Calculated properties

Task: estimate the r2SCAN+rVV10 result for tetragonal SrBiS₂F (P4/nmm).
Answer: hydrostatic pressure coefficient of the energy gap -26.4 meV/GPa, theoretical band-gap deformation potential dE_g/d ln V 1.52 eV, theoretical aV (lowest direct gap) 1.51 eV and hydrostatic bulk modulus 57.6 GPa